DFT results

- NiAs-type MnTe: HSE06 hybrid DFT calculated least direct gap 2.14 eV [observed: smallest direct gap = 1.3 eV (NiAs type, approximate)]
- Cu6As4S9 (space group No. 4): HSE06 hybrid DFT calculated band gap 0.74 eV
- Li3Be3As2P (space group Cmme): r2SCAN meta-GGA shear modulus 40 GPa, Young's modulus 97 GPa
- Zr3Zn2AlN (space group No. 227), (110) surface plane: r2SCAN meta-GGA surface energy 1.91 J/m2
- YRh3Ga2 (space group Imma): r2SCAN meta-GGA shear modulus 76 GPa, Young's modulus 195 GPa
- MgNb2Co3Sb3 (space group No. 44), temperature: 600, bands: hse06, carriers: holes, doping: 19: strained cells' levels (r²SCAN, without spin-orbit coupling) holes' deformation potential 2.3 eV
- Co7O8 (space group No. 1): r²SCAN+U formation energy -1.13 eV/atom
- Sr2CdO3 (space group No. 164), carriers: electrons, per-atom: 0.05: r2SCAN meta-GGA superconducting temperature with 0.05 electrons per atom in r2SCAN 1.9 K, superconducting temperature by anisotropic theory with 0.05 electrons per atom in r2SCAN 1.9 K, electron-phonon coupling λ with 0.05 electrons per atom in r2SCAN 0.45, logarithmic mean energy of the phonons that couple with 0.05 electrons per atom in r2SCAN 23.9 meV
- Mg5Al6O14 (space group No. 10): HSE06 hybrid DFT calculated least direct gap 6.49 eV
- calcite-type GaBO3, temperature: 300: HSE06 hybrid DFT lattice thermal conductivity along c at 300 K by the Boltzmann equation in HSE06 15.86 W/(m K)
- MoRu6Al5 (space group Immm): r2SCAN meta-GGA density 8.58 g/cm³, energy above competing phases -3 meV/atom, cohesive energy 5.78 eV/atom, states at Fermi level 0.38 per eV per atom
- pyrochlore Sn2Ta2O7: HSE06 hybrid DFT calculated band gap 2.31 eV
- CsInSb4 (space group No. 62), temperature: 600, bands: hse06, carriers: electrons, doping: 19: r²SCAN's bands fitted to HSE06's (with spin-orbit coupling) band gap of the bands used, in HSE06 with spin-orbit coupling 0.60 eV
- HgAl2SiAs4 (space group No. 121), temperature: 300, grain: 50: HSE06 hybrid DFT lattice thermal conductivity in its best direction at 300 K by the Boltzmann equation in HSE06 9.03 W/(m K), mean lattice thermal conductivity with one isotope of each element at 300 K by the Boltzmann equation in HSE06 8.74 W/(m K), share of the heat-carrying phonons' scattering that is by four-phonon collisions at 300 K by the Boltzmann equation in HSE06 17.3 %, free path beyond which half of the heat is carried at 300 K by the Boltzmann equation in HSE06 115.1 nm, lattice thermal conductivity along a at 300 K by the Boltzmann equation in HSE06 9.03 W/(m K), lattice thermal conductivity along b at 300 K by the Boltzmann equation in HSE06 9.03 W/(m K)
- ScRu3B (space group No. 221): r2SCAN meta-GGA bulk modulus 224 GPa
- KFePtO4 (space group No. 11): r²SCAN+U shear modulus 34 GPa, Young's modulus 89 GPa
- NiZnAl10Ge2 (space group No. 107): GGA-PBEsol calculated band gap 0.00 eV
- Ti4NbC3N2 (space group I4/mmm): linear response in r²SCAN electron-phonon coupling λ 0.66
- Sr3Ca2Ge2N6 (space group C2/m): r2SCAN meta-GGA shear modulus 45 GPa, Young's modulus 116 GPa
- ordered W0.5Mo0.5S2 (space group No. 187), (10-14) surface plane: r²SCAN+rVV10 (remark: may be polar) surface energy 1.37 J/m2
- CuAl3Sb2Te2 (space group No. 115): HSE06 hybrid DFT calculated least direct gap 1.67 eV, calculated band gap with spin-orbit coupling 1.43 eV
- Al6Si6B7N7Se6 (space group No. 143): HSE06 hybrid DFT calculated band gap 2.17 eV
- Ba2GaPSe2 (space group No. 62): r2SCAN meta-GGA shear modulus 26 GPa, Young's modulus 65 GPa
- Li2BiSbSe4 (space group P21/m): r²SCAN+rVV10 formation energy -0.74 eV/atom
- Sr4IrIn (space group No. 15): r2SCAN meta-GGA formation energy -0.32 eV/atom
- CsRbAl6Ge2Sb4 (space group Pm), temperature: 300: Boltzmann equation in the hybrid HSE06 (remark: k-mesh untested) mean lattice thermal conductivity at 300 K by the Boltzmann equation in HSE06 0.85 W/(m K), lattice thermal conductivity in its worst direction at 300 K by the Boltzmann equation in HSE06 0.84 W/(m K), ratio of the best direction's lattice thermal conductivity to the worst's at 300 K by the Boltzmann equation in HSE06 1.03
- Cs2NiO4 (space group No. 62), temperature: 600, bands: hse06, carriers: holes, doping: 19: perturbation theory (r²SCAN+U) electronic permittivity, as AMSET was given it 3.6
- Ga2GeB2O8 (space group No. 14): r2SCAN meta-GGA calculated band gap 4.65 eV
- ScSnSe3 (space group No. 162), (0001) surface plane: r²SCAN+rVV10 surface energy 0.13 J/m2
- Na4Ag2O (space group P4/nmm), (113) surface: r2SCAN meta-GGA work function 2.59 eV
- Tl2SiF6 (space group No. 164), (0001) surface plane: r²SCAN+rVV10 surface energy 0.22 J/m2
- KTmMo2O8 (space group No. 60): HSE06, without spin-orbit coupling (remark: 4f levels left out) calculated band gap in the photodiode 5.14 eV